Calculated properties

Sn substituting for Se in free-standing monolayer InSe was studied in HSE06 (remark: not checked against measurements), where its formation energy when neutral (from α-Sn and solid Se) equals 2.76 eV. freestanding 2H-MoTe₂ monolayer with neighboring Mo and Te vacancies was studied in HSE06 (remark: not checked against measurements), where its formation energy when neutral (from bcc Mo and solid Te) equals 4.92 eV, its defect formation energy in the neutral charge state, Mo-rich limit equals 4.42 eV and its defect formation energy in the neutral charge state, Te-rich limit equals 3.92 eV. a vacancy of S in free-standing monolayer 1T-PtS2 was studied in rev-vdW-DF2 (remark: not checked against measurements), where its formation enthalpy of the neutral defect relative to α-S equals 1.84 eV, its defect formation energy in the neutral charge state, Pt-rich limit equals 1.34 eV and its defect formation energy in the neutral charge state, S-rich limit equals 1.84 eV. Zn-for-B substitution in a suspended h-BN monolayer was studied in HSE06 (remark: depends on the cell's size; not checked against measurements), where its formation energy when neutral (from hcp Zn and α-B) equals 7.15 eV. Within r2SCAN+rVV10, Co on Se's site in free-standing monolayer 2H-MoSe2 (remark: not checked against measurements) is found to have a formation energy when neutral (from hcp Co and solid Se) of 3.90 eV. Within rev-vdW-DF2, complex of Re_Mo and a nearby H adatom in unsupported monolayer 2H-MoS₂ (remark: a lower bound, as the guest's own compounds aren't counted; not checked against measurements) is found to have an energy of formation of the charge-neutral defect in molybdenum-rich conditions, using hcp Re as the Re source and H₂ gas as the H source of 2.65 eV and an energy of formation of the charge-neutral defect in sulfur-rich conditions, using hcp Re as the Re source and H₂ gas as the H source of -0.03 eV. Within r2SCAN+rVV10, isolated gold adatom on an unsupported 2H-WSe₂ monolayer (remark: not checked against measurements) is found to have an E^f[D^0] with fcc Au as the Au reservoir of 2.87 eV. Cr substituting for Mo in free-standing monolayer MoSi₂N₄ was studied in r2SCAN+rVV10 (remark: not checked against measurements), where its E_form (neutral) relative to body-centered cubic Cr and Mo equals 1.06 eV. Within r2SCAN+rVV10, S-site N in free-standing 2H-WS₂ single layer (remark: not checked against measurements) is found to have an E_f(q=0), references N₂ gas and α-S of 1.68 eV. Ti_Hf defect in a free-standing 1T-HfS₂ monolayer was studied in HSE06 (remark: a lower bound, as the guest's own compounds aren't counted; not checked against measurements), where its neutral-state formation energy at Hf-rich chemical potentials, with hexagonal close-packed titanium as the Ti source equals 1.05 eV and its neutral-state formation energy at S-rich chemical potentials, with hexagonal close-packed titanium as the Ti source equals -4.27 eV. sulfur substituting for tin in a free-standing black-phosphorus-like puckered SnS monolayer was studied in HSE06 (remark: the same atoms are lower as another defect; not checked against measurements), where its formation energy when neutral (from α-S and α-Sn) equals 1.68 eV, its defect formation energy in the neutral charge state, Sn-rich limit equals 2.49 eV and its defect formation energy in the neutral charge state, S-rich limit equals 0.86 eV. Within rev-vdW-DF2, Au adatom on a freestanding GaSe monolayer (remark: not checked against measurements) is found to have an E^f[D^0] with fcc Au as the Au reservoir of 2.46 eV. O_Se in free-standing monolayer penta-PdSe₂ was studied in r2SCAN+rVV10 (remark: a lower bound, as the guest's own compounds aren't counted; not checked against measurements), where its E_f (q = 0, Se-rich, μ_O from O₂ gas) equals 0.02 eV and its E_f (q = 0, Pd-rich, μ_O from O₂ gas) equals -0.23 eV. the inner-site W_N defect in an isolated WSi₂N₄ monolayer was studied in rev-vdW-DF2 (remark: not checked against measurements), where its formation energy when neutral (from bcc W and N2 gas) equals 8.12 eV. Within HSE06, N interstitial within a freestanding 1T-SnSe₂ monolayer (remark: the same atoms are lower as another defect; not checked against measurements) is found to have an uncharged-defect formation energy (μ from N₂ gas) of 2.63 eV. Within rev-vdW-DF2, W on Se's site in free-standing monolayer WSSe (Janus 2H) (remark: not checked against measurements) is found to have a formation energy when neutral (from bcc W and solid Se) of 6.08 eV.